{"formula": "InGaZnO₄ (amorphous, low density, 5.24 g/cm³)", "case": "O atom (bonded to 1 In, 1 Ga and 1 Zn; 3.04 Å from the defect) at an O vacancy (charge 0; the missing O was bonded to 1 In and 2 Zn; nearest metals In at 1.7 Å, Zn at 1.7 Å, Zn at 2.9 Å, Ga at 3.1 Å and Ga at 3.3 Å)", "xc": "LAK on r2SCAN geometries", "remark": "such values missed their lab check; a learned potential made the glass", "¹⁷O quadrupolar coupling constant C_Q [MHz]": 3.79}